Calculated properties

1. K3Ag2F6 (I4/mmm): r2SCAN Ag–F nearest-neighbor distance 2.17 Å, K–F nearest-neighbor distance 2.50 Å
2. YSn3 (Amm2): r2SCAN Sn–Sn nearest-neighbor distance 2.93 Å, Y–Sn nearest-neighbor distance 3.12 Å
3. LaYIn6 (P4/mmm): r2SCAN In–In nearest-neighbor distance 3.27 Å, Y–In nearest-neighbor distance 3.27 Å, La–In nearest-neighbor distance 3.32 Å
4. Ca2Au3Al4Si (P-4m2): r2SCAN Au–Al nearest-neighbor distance 2.49 Å, Al–Si nearest-neighbor distance 2.59 Å, Ca–Al nearest-neighbor distance 3.26 Å
5. CsKThF6 (P-31c): r2SCAN Th–F nearest-neighbor distance 2.24 Å, K–F nearest-neighbor distance 2.66 Å, Cs–F nearest-neighbor distance 3.04 Å
6. NbMo3 (P4/mmm): r2SCAN Mo–Mo nearest-neighbor distance 2.76 Å, Nb–Mo nearest-neighbor distance 2.76 Å
7. Y4Cu3Ga (R-3m): r2SCAN Y–Cu nearest-neighbor distance 2.97 Å, Y–Ga nearest-neighbor distance 3.04 Å
8. K3AgF6 (P2_1/c): r2SCAN Ag–F nearest-neighbor distance 2.08 Å, K–F nearest-neighbor distance 2.54 Å
9. C8H14N2O5 (Cc): r2SCAN+rVV10 H–O nearest-neighbor distance 1.00 Å, H–N nearest-neighbor distance 1.02 Å, C–H nearest-neighbor distance 1.09 Å, C–O nearest-neighbor distance 1.22 Å
10. ZrTiB4 (Immm): r2SCAN B–B nearest-neighbor distance 1.79 Å, Ti–B nearest-neighbor distance 2.46 Å, Zr–B nearest-neighbor distance 2.46 Å
11. CaY2InN (P4/mmm): r2SCAN Y–N nearest-neighbor distance 2.41 Å, Ca–N nearest-neighbor distance 2.42 Å, Ca–In nearest-neighbor distance 3.41 Å
12. Ni5AlSi (P4/mmm): r2SCAN Ni–Si nearest-neighbor distance 2.26 Å, Ni–Al nearest-neighbor distance 2.50 Å, Ni–Ni nearest-neighbor distance 2.50 Å
13. GdCu3(OH)6Cl3 (P-3m1): r2SCAN+U O–H nearest-neighbor distance 0.97 Å, Cu–O nearest-neighbor distance 1.98 Å, H–Cl nearest-neighbor distance 2.36 Å, Gd–O nearest-neighbor distance 2.40 Å
14. KAgZrTe3 (P2_1/m): r2SCAN+rVV10 Ag–Te nearest-neighbor distance 2.77 Å, Zr–Te nearest-neighbor distance 2.85 Å, K–Te nearest-neighbor distance 3.48 Å
15. VCoNiRh (Pmmm): r2SCAN Co–Ni nearest-neighbor distance 2.55 Å, V–Rh nearest-neighbor distance 2.55 Å
16. SrBiSe3 (P2_12_12_1): r2SCAN+rVV10 Se–Se nearest-neighbor distance 2.44 Å, Bi–Se nearest-neighbor distance 2.66 Å, Sr–Se nearest-neighbor distance 3.07 Å